Simulation summary

orthorhombic RhCo2Fe (No. 62) | DFT (PBEsol) | net magnetic moment: 1.48 μB per atom